Computed values

crystal, system, functional, maximum Hirshfeld α − β electron population of any one Me ligand, Hirshfeld spin density on the amido ligand
gaseous PtMe3(NH2)⁻, "doublet, anion of: amidotrimethylplatinum", ωB97X-D3(BJ), 0.06, 0.32